According to optB88-vdW//r²SCAN+rVV10, the reaction O-H* + acetone → O-(acetone·H)* on amorphous HfO2 with 6.7 OH per nm² (1.19 nm² cell) (remark: not checked against measurements; includes a surface proton's move; one patch of a glass that a learned potential made) has a reaction energy with the products still adsorbed, referenced to the separated reactants of -0.47 eV.